Calculated properties

We ran r2SCAN+rVV10 with HSE06 band edges on cubic Bi$_{4}$Si$_{3}$O$_{12}$ (110) deposited on cubic PbSe (110) and found that its valence band step from the substrate to the film is -2.56 eV and its conduction band step from the substrate to the film is 1.96 eV. We ran r2SCAN+rVV10 on tetragonal Zr$_{2}$Ni (110) grown on rock-salt GdSb (100) and found that its work of separation is 2.13 J/m2, its minimum atom–atom distance between film and substrate is 2.88 Å and its ΔΦ (film relative to the substrate) is -0.638 eV. When P63mc MgTe(10-10) on P-421m AgYTe2(100) is calculated with r2SCAN+rVV10, the work of separation is 0.616 J/m2, the minimum atom–atom distance between film and substrate is 2.85 Å and the dipole-induced potential shift at the interface is -0.226 eV. We ran r2SCAN+rVV10 with HSE06 band edges on the face-centered cubic Ag (100)/tetragonal AgLaOS (102) contact (remark: this method failed a lab check: a barrier's change between two metals on one substrate) and found that its n-type barrier height is 1.13 eV and its p-type barrier height is 1.26 eV. When the cubic BaMoO$_{3}$ (100)/sulvanite-type Cu$_{3}$VSe$_{4}$ (100) contact is calculated with r2SCAN+rVV10 with HSE06 band edges (remark: this method failed a lab check: a barrier's change between two metals on one substrate), the n-type barrier height is 0.499 eV and the p-type barrier height is 1.20 eV. When an YOI/PtTe$_{2}$ heterobilayer is calculated with r2SCAN+rVV10, the interlayer binding energy is 11.9 meV/Å^2, the interlayer distance is 3.87 Å and the interface dipole (ID) is -0.149 eV. We ran r2SCAN+rVV10 with HSE06 band edges on the tetragonal Sn (100)/cubic BaZrO$_{3}$ (110) contact (remark: this method failed a lab check: a barrier's change between two metals on one substrate) and found that its n-type barrier height is 0.846 eV and its p-type barrier height is 3.83 eV. We ran r2SCAN+rVV10 with HSE06 band edges on Pa-3 PtP2(100) on P63/mmc WSe2(0001) and found that its valence band step from the substrate to the film is -0.692 eV and its conduction band step from the substrate to the film is -0.351 eV.